Simulation summary

thermal ALD of Mo on Mo(321) from MoO2Br2, then Al(CH3)3, doses: 10 Pa for 2 s then 100 Pa for 10 s, with 5 s purges | a mean-field microkinetic model on optB88-vdW//rev-vdW-DF2 (worse than guessing on published processes) (remark: this model missed its lab check; every site acts as a step edge in the model; saturation is unsure, as dense layers rebuild the surface; no growth of Mo, with solid C favoured; that may be false, as this functional puts deposition too far uphill; not yet steady) | net Mo growth per cycle (200 °C): 0.063 atoms/nm²